Computed values

PBE+D3 run on In₆AlGaP₈ (P1) finished: CBM effective mass = 0.08 m_e
DFT-PBEsol run on TaMo(1 0 0) slab (Cmmm), 6.4 Å thick finished: E_surf = 3.66 J m-2